Within r2SCAN, Ba<sub>2</sub>HfTiN<sub>4</sub> [P4mm] is found to have a nearest neighbours (Ti–N) of 1.80 Å, a nearest neighbours (Hf–N) of 1.99 Å and a nearest neighbours (Ba–N) of 2.83 Å.
Within r2SCAN, Zr2Sb [Pnma] is found to have an absorption of a small sphere in water (400 to 700 nm) of 15 μm²/μm³ and an absorption of a small sphere in water (700 to 1350 nm) of 5.5 μm²/μm³.
Within r2SCAN, Sc<sub>4</sub>Ru<sub>5</sub>Ga [P4/mmm] is found to have a plasma frequency of 5.88 eV, a rms Fermi velocity of 4.85 ×10⁵ m/s, a resistivity times mean free path of 8.48 ×10⁻¹⁶ Ω m², a lowest plasma frequency of 4.41 eV, a highest plasma frequency of 6.49 eV and a resistivity times mean free path along best axis of 7.11 ×10⁻¹⁶ Ω m².
Within r2SCAN, Tb<sub>2</sub>RuB<sub>6</sub> [Pbam] is found to have a mean Bader basin volume (Tb) of 13.8 Å³, a mean Bader basin volume (Ru) of 14.7 Å³ and a mean Bader basin volume (B) of 9.1 Å³.